Computed values

| Crystal | Symmetry | Functional | Formation energy [eV per atom] |
|---|---|---|---|
| nickel(II) metaphosphate (NiP2O6) | C2/c | r2SCAN+U | -2.22 |
| Pd8Mg | I4/mmm | r2SCAN | -0.23 |
| ordered In0.2Ga0.8 | Fmmm | r2SCAN | 0.12 |
| Sc2Pd6Al | R-3m | r2SCAN | -0.78 |